First-principles data

| crystal | space group | functional | volume [Å³ per atom] |
|---|---|---|---|
| Ta$_{4}$Pt$_{5}$ | I4/mmm | DFT-PBEsol | 16 |